Calculated properties

Q: What does LAK on r2SCAN geometries give for an O atom (bonded to 2 In and 1 Ga; 3.37 Å from the defect) at interstitial H (charge -1; as a hydroxyl; nearest metals Ga at 2.3 Å, Ga at 2.6 Å, In at 2.9 Å, Ga at 2.9 Å and Zn at 3.0 Å) in amorphous InGaZnO4 generated with a cooling rate of 270 K/ps (remark: such values missed their lab check; a learned potential made the glass; metals trap two of the electrons, and in HSE06 such forms are almost never as stable as charge +1; includes a lasting rearrangement of the glass)?
A: The ¹⁷O quadrupole coupling C_Q (eQV_zz/h) is 3.36 MHz.